DFT results

ScFe<sub>2</sub>Si<sub>2</sub> [Pbcm], j: 0.4, double counting: fixed, bands: r2scan, kelvin: 600 by r²SCAN+DMFT at 600 K with J = 0.4 eV and a fixed double counting, paramagnetic, with an assumed rate for phonons => electrical resistivity ρ of the paramagnetic phase at 600 K from DMFT 486 uOhm cm
full-Heusler Co<sub>2</sub>MnGa, j: 1.1, double counting: fixed, bands: r2scan, kelvin: 600 by r²SCAN+DMFT at 600 K with J = 1.1 eV and a fixed double counting, paramagnetic, with an assumed rate for phonons => electrical resistivity ρ of the paramagnetic phase at 600 K from DMFT 148 uOhm cm, paramagnetic DMFT Seebeck coefficient at 600 K 13 uV/K
B2 MnZn, j: 0.5, double counting: fixed, bands: r2scan, kelvin: 600 by r²SCAN+DMFT at 600 K with J = 0.5 eV and a fixed double counting, paramagnetic, with an assumed rate for phonons => electrical resistivity ρ of the paramagnetic phase at 600 K from DMFT 184 uOhm cm, paramagnetic DMFT Seebeck coefficient at 600 K -1 uV/K
FeGa [R-3m] by r²SCAN+DMFT at 600 K with a fixed double counting, paramagnetic, with an assumed rate for phonons => electrical resistivity ρ of the paramagnetic phase at 600 K from DMFT 191 uOhm cm, paramagnetic DMFT Seebeck coefficient at 600 K -6 uV/K
CuIrO<sub>4</sub> [Cmmm], double counting: fixed, bands: r2scan, kelvin: 600 by r²SCAN+DMFT at 600 K with a fixed double counting, paramagnetic, with an assumed rate for phonons (remark: with mostly assumed scattering) => electrical resistivity ρ of the paramagnetic phase at 600 K from DMFT 94 uOhm cm, paramagnetic DMFT Seebeck coefficient at 600 K -5.5 uV/K